Calculated properties

At the rev-vdW-DF2 level, N atom adsorbed on Rh(211) at a NH precoverage of 9.4 nm⁻² (slab cell with a surface area of 1.07 nm²) (remark: the layer rearranges into a higher form than its reference, and a lower one may exist) shows a q_Bader(ads) of -0.71 e, a work function shift upon adsorption of 0.26 eV and a highest harmonic wavenumber of the adsorbate of 585 cm^-1.
According to rev-vdW-DF2, SiHI₂ on Ni/Si-terminated NiSi(111) with 5.2 preadsorbed I atoms/nm² (slab cell with a surface area of 1.16 nm²) (remark: the layer rearranges into a higher form than its reference, and a lower one may exist; an adsorbed state may be short-lived) has a q_Bader(ads) of -0.03 e, a work function shift upon adsorption of -0.16 eV and a highest harmonic wavenumber of the adsorbate of 2079 cm^-1.
According to r2SCAN+rVV10, NH₂/diamond(100)-2×1 (bare, symmetric dimers) (coverage 0.99 × 10¹⁴ cm⁻², molecular state) has a total Bader charge summed over the adsorbate atoms, net of nuclear charge of -0.31 e, a vacuum level shift ΔE_vac due to adsorption of -0.41 eV and an adsorbate magnetic moment, Hirshfeld spin analysis, magnitude of 0.04 Bohr magnetons.
At the r2SCAN+rVV10 level, clean amorphous Al₂O₃ with adsorbed NH₂ (coverage 0.90 × 10¹⁴ cm⁻², molecular state) (remark: one small patch, and a learned potential made the glass) shows a total Bader charge summed over the adsorbate atoms, net of nuclear charge of -0.27 e, a vacuum level shift ΔE_vac due to adsorption of -0.80 eV and an adsorbate magnetic moment, Hirshfeld spin analysis, magnitude of 0.62 Bohr magnetons.